{"formula": "amorphous InGaZnO4", "case": "Zn atom (bonded to 4 O at 1.88 to 2.23 Å), defect-free, quenched sample 4", "xc": "r2SCAN meta-GGA", "remark": "such values missed their lab check; a learned potential made the glass", "nuclear quadrupole coupling constant C_Q of ⁶⁷Zn [MHz]": 23.9, "asymmetry parameter of the nuclear quadrupole interaction": 0.69}